DFT results

gas-phase dissociative ionization e⁻ + BMe2Et → BMeEt⁺ + CH3 + 2 e⁻
functional: PBE0-D3(BJ)//ωB97X-D3(BJ)
remark: not checked against measurements
minimum energy thermochemically required for the reaction at 0 K: 10.27 eV

the gas-phase dissociative electron attachment e⁻ + Al(iPr)Cl2 → AlCl2⁻ + iPr
functional: B2GP-PLYP-D3(BJ)//ωB97X-D3(BJ)
remark: not checked against measurements
minimum energy thermochemically required for the reaction at 0 K: 0.82 eV

the gas-phase dissociative electron attachment e⁻ + Nb(NtBu)H → NbH⁻ + NtBu
functional: r²SCAN-D4//ωB97X-D3(BJ)
remark: not checked against measurements; a ground state's spin is unsure
minimum energy thermochemically required for the reaction at 0 K: 4.72 eV

gas-phase dissociative ionization e⁻ + Ti(OiPr) → Ti + OiPr⁺ (rearranged) + 2 e⁻
functional: PBE0-D3(BJ)//ωB97X-D3(BJ)
remark: not checked against measurements; a ground state's spin is unsure
minimum energy thermochemically required for the reaction at 0 K: 9.86 eV

gas-phase dissociative ionization e⁻ + InMe(acac) → InMe⁺ + acac + 2 e⁻, acac: acetylacetonato
functional: PBE0-D3(BJ)//ωB97X-D3(BJ)
remark: not checked against measurements
minimum energy thermochemically required for the reaction at 0 K: 9.67 eV

the gas-phase ion-pair formation e⁻ + Zn(OH)2 → Zn(OH)⁺ + OH⁻ + e⁻
functional: PBE0-D3(BJ)//ωB97X-D3(BJ)
remark: not checked against measurements
minimum energy thermochemically required for the reaction at 0 K: 11.19 eV

gas-phase dissociative ionization e⁻ + Si(OH)3(OMe) → Si(OH)2(OMe)⁺ + OH + 2 e⁻
functional: PBE0-D3(BJ)//ωB97X-D3(BJ)
remark: not checked against measurements
minimum energy thermochemically required for the reaction at 0 K: 12.20 eV

the gas-phase dissociative electron attachment e⁻ + SnCl3(dmae) → SnCl2(dmae)⁻ + Cl, dmae: 2-dimethylaminoethoxo
functional: B2GP-PLYP-D3(BJ)//ωB97X-D3(BJ)
remark: not checked against measurements
minimum energy thermochemically required for the reaction at 0 K: 0.48 eV